| compound | system | method | remark | log10 of the site-normalised net rate (s⁻¹) at 150 °C, parallel reactions not considered | log10 of the site-normalised net rate (s⁻¹) at 250 °C, parallel reactions not considered | log10 of the site-normalised net rate (s⁻¹) at 350 °C, parallel reactions not considered |
|---|---|---|---|---|---|---|
| a-SiO₂ slab with 4.1 surface OH per nm² | reaction O-[C3H9Si]* + SiH(NMe2)3 → O-SiH(NMe2)2* + [C3H9Si]NMe2 (SiH(NMe2)3 = tris(dimethylamino)silane) at a full inhibitor layer of (dimethylamino)trimethylsilane (bound by SiMe3(NMe2) + H* → SiC3H9* + C2H7N; 2.8 per nm²), 1.45 nm² periodic slab, gas held at 10 Pa | transition-state theory on optB88-vdW//r2SCAN+rVV10 | not checked against measurements; one patch of a glass that a learned potential made; the slab has a lower form; with estimated vibrations | -27.8 | -23.1 | -20.0 |